DFT results

According to transition-state theory on optB88-vdW//r²SCAN+rVV10, the reaction MoCl5 → MoCl4* + Cl* at a full inhibitor layer of (dimethylamino)trimethylsilane (bound by SiMe3(NMe2) + H* → SiC3H9* + C2H7N; 3.0 per nm²), less one molecule per cell, on hydroxylated m-ZrO₂(1̄11) surface (4.5 bridging OH/nm²) (at a gas pressure of 10 Pa, in a 1.33 nm² simulation cell) (remark: not checked against measurements; other bonds change too; the product can fall back, so it assumes a further step that takes 1 s; with estimated vibrations) has a log10 of the site-normalised net rate (s⁻¹) at 250 °C, parallel reactions not considered of -0.9, a log10 of the site-normalised net rate (s⁻¹) at 400 °C, parallel reactions not considered of -0.9 and a log10 of the site-normalised net rate (s⁻¹) at 550 °C, parallel reactions not considered of -2.9.

At the transition-state theory on r²SCAN+rVV10 level, the reaction HfCl4 → HfCl3* + Cl* at a full inhibitor layer of ethanethiol (bound by EtSH → C2H5S* + ½ H2; 6.1 per nm²) on bare Cu(111) (1.48 nm² cell, gas at 10 Pa) (remark: not checked against measurements; a product has no bond to the surface, and might desorb; from a constrained structure, not a true saddle; includes a rearrangement of the surface; the inhibitors move aside, over an unknown barrier; the product can fall back, so it assumes a further step that takes 1 s; with estimated vibrations) shows a log10 of the site-normalised net rate (s⁻¹) at 150 °C, parallel reactions not considered of -13.5, a log10 of the site-normalised net rate (s⁻¹) at 250 °C, parallel reactions not considered of -13.3 and a log10 of the site-normalised net rate (s⁻¹) at 350 °C, parallel reactions not considered of -13.1.